Calculations on the aqueous oxidation of the Si-Si bond of Si(OH)3-SiH2CH3 (a cluster model of carbon-doped silicon) by peracetic acid (multistep oxidation in 1 M etchant with 3 extra explicit solvent waters) with r2SCAN-D4/SMD//B3LYP-D4 (remark: this method missed its lab check; in ωB97M-V/SMD it lies below a neighboring minimum, so is no barrier from that side) yield a Gibbs energy of the second transition state relative to the separated reactants (H transfer, 25 °C) of 41.6 kJ/mol. With LC-ωPBE-D3(BJ)/SMD//B3LYP-D4, we obtain for the aqueous cleavage of the Ti-N bond of TiF3-NHTi(OH)3 (a cluster model of the oxidised surface of a nitride of Ti) by HF with H3O⁺ (3 further explicit waters, etchant at 1 mol/L, its parts already together, a path on which the metal first binds the new group) (remark: this method missed its lab check; in ωB97M-V/SMD it lies below a neighboring minimum, so is no barrier from that side; includes the metal's uptake of water; the metal may hold too few waters; forms with a further bridge, which can be much lower, were left out) a Gibbs energy of the second transition state relative to the separated reactants (H transfer, 25 °C) of -83.0 kJ/mol. Calculations on the breaking by HF2⁻ in the presence of NH4⁺, in water, of the Si-Si bond of an edge SiH2-Si on a ten-atom silicon cage capped with H (a (100)-face cluster model of silicon) (3 more waters included explicitly, 1 mol dm⁻³ etchant with its components already associated, proceeds associatively) with PBE0-D3(BJ)/SMD//B3LYP-D4 (remark: this method missed its lab check; no saddle was found, so a constrained structure stands in for it) yield a Gibbs energy of the second transition state relative to the separated reactants (Si-Si breaks, 25 °C) of 113.4 kJ/mol. Calculations on the aqueous cleavage of the Zn-O bond of Zn(OH)(H2O)2-OZn(OH)(H2O)2 (a cluster model of an oxide of In, Ga, Zn or Sn, such as IGZO or ITO) by two HF (explicit solvation by 3 extra waters, 1 molar etchant in preassociated form, bond from metal to entering group formed first) with LC-ωPBE-D3(BJ)/SMD//B3LYP-D4 (remark: this method missed its lab check; includes the metal's uptake of water; the metal may hold too few waters; forms with a further bridge, which can be much lower, were left out) yield a Gibbs energy of the second transition state relative to the separated reactants (Zn-F forms, 25 °C) of -39.6 kJ/mol, a Gibbs energy of the second intermediate relative to the separated reactants (with the bond whole and a new group other than water on the metal, 25 °C) of -67.8 kJ/mol and a Gibbs energy of the third transition state relative to the separated reactants (H transfer, 25 °C) of -45.6 kJ/mol. Calculations on the aqueous cleavage of the Ge-O bond of Ge(OGeH3)2(OH)-OGeH3 (a cluster model of GeO2) by HF2⁻ (3 further explicit waters, etchant at 1 mol/L, associative path) with PBE0-D3(BJ)/SMD//B3LYP-D4 (remark: this method missed its lab check; the vibrations don't confirm a saddle) yield a Gibbs energy of the second transition state relative to the separated reactants (H transfer, 25 °C) of 26.6 kJ/mol. With ωB97M-V/C-PCM//B3LYP-D4, we obtain for the aqueous cleavage of the Si-O bond of Si(OSiH3)2(O⁻)-OSiH3 (a cluster model of SiO2 in an alkali) by HF with H3O⁺ (3 further explicit waters, etchant at 1 mol/L, its parts already together, associative path) (remark: this method missed its lab check; in ωB97M-V/SMD it lies below a neighboring minimum, so is no barrier from that side) a Gibbs energy of the second transition state relative to the separated reactants (H transfer, 25 °C) of -79.4 kJ/mol and a Gibbs energy of the third transition state relative to the separated reactants (Si-O breaks, 25 °C) of -83.3 kJ/mol. Calculations on rupture of the Si–O linkage of Si(OSiH3)2(OH)-OH (a molecular model of SiO2) in water on attack by HO2⁻ (whose O–O linkage stays intact) (3 additional explicit water molecules, 1 M etchant, associative mechanism) with r2SCAN-D4/SMD//B3LYP-D4 (remark: this method missed its lab check; in ωB97M-V/SMD it lies below a neighboring minimum, so is no barrier from that side) yield a Gibbs energy of the second transition state relative to the separated reactants (H transfer, 25 °C) of 31.0 kJ/mol. Calculations on Si–Ge bond cleavage in SiH3-GeH3 (SiGe cluster model) by OH⁻ and N(CH3)4⁺ in aqueous solution (3 more waters included explicitly, 1 mol dm⁻³ etchant with its components already associated, proceeds associatively) with ωB97M-V/C-PCM//B3LYP-D4 (remark: this method missed its lab check; no saddle was found, so a constrained structure stands in for it; in ωB97M-V/SMD it lies below a neighboring minimum, so is no barrier from that side) yield a Gibbs energy of the second transition state relative to the separated reactants (Si-Ge breaks, 25 °C) of 5.5 kJ/mol.